Compound; Symmetry; Case; Theory; Remark; Result
V10Re3Fe3Sb2(001); I4/mmm, tetragonal; -; DFT (r2SCAN); on (001), next to V; "DFT-r2SCAN reaction barrier for H2 dissociation starting from the free molecule and clean surface 1.2 eV; Ea(H2* dissociation, r2SCAN) 1.47 eV; r²SCAN transition state energy for dissociative chemisorption of H2 1.20 eV; r²SCAN co-adsorption energy of adjacent H2 fragments 0.93 eV"
La3AsTe3; P213; (100) surface; DFT (r2SCAN); on (100), next to As and La; "DFT-r2SCAN reaction barrier for H2 dissociation starting from the free molecule and clean surface 0.36 eV; Ea(H2* dissociation, r2SCAN) 0.53 eV; r²SCAN transition state energy for dissociative chemisorption of H2 0.36 eV; r²SCAN co-adsorption energy of adjacent H2 fragments 0.25 eV"
Co2GeAs; Pmn21; (101) surface; DFT (r2SCAN); on the Ge side of (101), nearest to Co; DFT-r2SCAN reaction barrier for H2 dissociation starting from the free molecule and clean surface 0.07 eV
CaCu2SiS4(001); I-42m, tetragonal; -; DFT (r2SCAN); on (001), next to Cu and S; "DFT-r2SCAN reaction barrier for H2 dissociation starting from the free molecule and clean surface 1.4 eV; r²SCAN transition state energy for dissociative chemisorption of H2 1.40 eV; r²SCAN co-adsorption energy of adjacent H2 fragments 1.25 eV"
Sr2TaN3; Cmc21; (100) surface; DFT (r2SCAN); on (100), with the saddle 0.11 eV below the gas; DFT-r2SCAN reaction barrier for H2 dissociation starting from the free molecule and clean surface 0 eV
LaTh3CN3(100); Pm-3m, cubic; -; DFT (r2SCAN); on the Th2CN side of (100), next to Th; "DFT-r2SCAN reaction barrier for H2 dissociation starting from the free molecule and clean surface 0.09 eV; Ea(H2* dissociation, r2SCAN) 0.19 eV; r²SCAN transition state energy for dissociative chemisorption of H2 0.09 eV"
FeAsP(102); P212121, orthorhombic; -; DFT (r2SCAN); on (102), nearest to As and Fe; "DFT-r2SCAN reaction barrier for H2 dissociation starting from the free molecule and clean surface 0.39 eV; Ea(H2* dissociation, r2SCAN) 1.15 eV; r²SCAN transition state energy for dissociative chemisorption of H2 0.39 eV; r²SCAN co-adsorption energy of adjacent H2 fragments -0.53 eV"
Zr2NiSi4SbTe(001); P4mm, tetragonal; -; DFT (r2SCAN); on the second side of (001), next to Te and Zr; "DFT-r2SCAN reaction barrier for H2 dissociation starting from the free molecule and clean surface 2 eV; r²SCAN transition state energy for dissociative chemisorption of H2 2.00 eV"
corundum-type V2O3; R-3c; (01-12) surface; DFT (r2SCAN); on (01−12), next to O and V; "DFT-r2SCAN reaction barrier for H2 dissociation starting from the free molecule and clean surface 0.71 eV; Ea(H2* dissociation, r2SCAN) 0.97 eV; r²SCAN transition state energy for dissociative chemisorption of H2 0.71 eV; r²SCAN co-adsorption energy of adjacent H2 fragments 0.31 eV"
NiTi2S4; C2/m; (103) surface; DFT (r2SCAN); on (103), nearest to Ni; "DFT-r2SCAN reaction barrier for H2 dissociation starting from the free molecule and clean surface 0.57 eV; Ea(H2* dissociation, r2SCAN) 0.63 eV; r²SCAN transition state energy for dissociative chemisorption of H2 0.57 eV; r²SCAN co-adsorption energy of adjacent H2 fragments 0.53 eV"
Ga38As33(10-10); P31m, trigonal; -; DFT (r2SCAN); on the second side of (10−10), nearest to As and Ga; "DFT-r2SCAN reaction barrier for H2 dissociation starting from the free molecule and clean surface 0.17 eV; r²SCAN transition state energy for dissociative chemisorption of H2 0.17 eV"
C49-TiSi2(131); -; -; DFT (r2SCAN); on (131), with the saddle 0.03 eV below the gas; DFT-r2SCAN reaction barrier for H2 dissociation starting from the free molecule and clean surface 0 eV
CsTa9W4GaBi4(001); P2/m, monoclinic; -; DFT (r2SCAN); on the second side of (001), next to Bi and Cs; "DFT-r2SCAN reaction barrier for H2 dissociation starting from the free molecule and clean surface 1.52 eV; r²SCAN co-adsorption energy of adjacent H2 fragments 0.73 eV; r²SCAN transition state energy for dissociative chemisorption of H2 1.52 eV"
Sr2ThO4(010); Pbam, orthorhombic; -; DFT (r2SCAN); on (010), next to O and Th; "DFT-r2SCAN reaction barrier for H2 dissociation starting from the free molecule and clean surface 0.18 eV; Ea(H2* dissociation, r2SCAN) 0.31 eV; r²SCAN transition state energy for dissociative chemisorption of H2 0.18 eV"
Ti5Si4(110); P41212, tetragonal; -; the study of a molecule's splitting in DFT (r²SCAN, on a path from the gas that only a learned potential relaxed); on (110); DFT-r2SCAN reaction barrier for H2 dissociation starting from the free molecule and clean surface 0 eV
Co4AsP3(001); P21/m, monoclinic; -; DFT (r2SCAN); on (001), nearest to Co; DFT-r2SCAN reaction barrier for H2 dissociation starting from the free molecule and clean surface 0.15 eV
ZrAs(100); Fm-3m, cubic; -; DFT (r2SCAN); on (100), next to Zr; "DFT-r2SCAN reaction barrier for H2 dissociation starting from the free molecule and clean surface 1.22 eV; Ea(H2* dissociation, r2SCAN) 1.40 eV; r²SCAN transition state energy for dissociative chemisorption of H2 1.22 eV; r²SCAN co-adsorption energy of adjacent H2 fragments 1.09 eV"
MgCu4Sn; F-43m; (111) surface; DFT (r2SCAN); on the Cu side of (111), nearest to Cu; "DFT-r2SCAN reaction barrier for H2 dissociation starting from the free molecule and clean surface 0.13 eV; Ea(H2* dissociation, r2SCAN) 0.19 eV; r²SCAN transition state energy for dissociative chemisorption of H2 0.13 eV; r²SCAN co-adsorption energy of adjacent H2 fragments -0.80 eV"
BiRhSe(100); P213, cubic; -; DFT (r2SCAN); on (100), next to Bi and Rh; "DFT-r2SCAN reaction barrier for H2 dissociation starting from the free molecule and clean surface 0.77 eV; Ea(H2* dissociation, r2SCAN) 1.23 eV; r²SCAN transition state energy for dissociative chemisorption of H2 0.77 eV; r²SCAN co-adsorption energy of adjacent H2 fragments -0.09 eV"
Y13HfGe7Se7(010); C2, monoclinic; -; DFT (r2SCAN); on the first side of (010), with the saddle 0.02 eV below the gas; DFT-r2SCAN reaction barrier for H2 dissociation starting from the free molecule and clean surface 0 eV
Rh2SnTe(100); P21, monoclinic; -; DFT (r2SCAN); on (100), with the saddle 0.13 eV below the gas; DFT-r2SCAN reaction barrier for H2 dissociation starting from the free molecule and clean surface 0 eV
Mg3WO6(01-12); R-3, rhombohedral; -; DFT (r2SCAN); on (01−12), next to Mg and O; "DFT-r2SCAN reaction barrier for H2 dissociation starting from the free molecule and clean surface 0.3 eV; Ea(H2* dissociation, r2SCAN) 0.50 eV; r²SCAN transition state energy for dissociative chemisorption of H2 0.30 eV; r²SCAN co-adsorption energy of adjacent H2 fragments -0.42 eV"
Mg8TiHg7(114); P4/mmm, tetragonal; -; DFT (r2SCAN); on (114), with the saddle 0.31 eV below the gas; DFT-r2SCAN reaction barrier for H2 dissociation starting from the free molecule and clean surface 0 eV
V2WS4; P-1; (101) surface; DFT (r2SCAN); on (101), next to S and W; "DFT-r2SCAN reaction barrier for H2 dissociation starting from the free molecule and clean surface 0.93 eV; Ea(H2* dissociation, r2SCAN) 1.07 eV; r²SCAN transition state energy for dissociative chemisorption of H2 0.93 eV; r²SCAN co-adsorption energy of adjacent H2 fragments 0.40 eV"
ZrGeSi(010); Cmcm, orthorhombic; -; DFT (r2SCAN); on (010), next to Ge and Zr; "DFT-r2SCAN reaction barrier for H2 dissociation starting from the free molecule and clean surface 0.74 eV; r²SCAN transition state energy for dissociative chemisorption of H2 0.74 eV; r²SCAN co-adsorption energy of adjacent H2 fragments 0.64 eV"
Zn2Mn2GaRhO8(100); P43212, tetragonal; -; DFT (r2SCAN); on (100), with the saddle 0.24 eV below the gas; DFT-r2SCAN reaction barrier for H2 dissociation starting from the free molecule and clean surface 0 eV
ThRu2Si2(001); I4/mmm, tetragonal; -; DFT (r2SCAN); on (001), next to Si and Th; "DFT-r2SCAN reaction barrier for H2 dissociation starting from the free molecule and clean surface 0.28 eV; Ea(H2* dissociation, r2SCAN) 0.39 eV; r²SCAN transition state energy for dissociative chemisorption of H2 0.28 eV; r²SCAN co-adsorption energy of adjacent H2 fragments 0.07 eV"
Co2ZnGa4Ge; P2; (111) surface; DFT (r2SCAN); on the CoGa2 side of (111), nearest to Co; DFT-r2SCAN reaction barrier for H2 dissociation starting from the free molecule and clean surface 0.06 eV
BaLaSiO3N(001); Pnma, orthorhombic; -; DFT (r2SCAN); on (001), with the saddle 0.05 eV below the gas; DFT-r2SCAN reaction barrier for H2 dissociation starting from the free molecule and clean surface 0 eV
In2Ta3S6(0001); R32, rhombohedral; -; DFT (r2SCAN); on (0001), next to In and S; "DFT-r2SCAN reaction barrier for H2 dissociation starting from the free molecule and clean surface 2.02 eV; r²SCAN transition state energy for dissociative chemisorption of H2 2.02 eV"
SiTe3(010); Pnma, orthorhombic; -; DFT (r2SCAN); on (010), next to Te; "DFT-r2SCAN reaction barrier for H2 dissociation starting from the free molecule and clean surface 0.81 eV; r²SCAN co-adsorption energy of adjacent H2 fragments -0.13 eV; r²SCAN transition state energy for dissociative chemisorption of H2 0.81 eV"
Cu2RhSiTe4(001); I-42m, tetragonal; -; DFT (r2SCAN); on (001), nearest to Rh; DFT-r2SCAN reaction barrier for H2 dissociation starting from the free molecule and clean surface 0.54 eV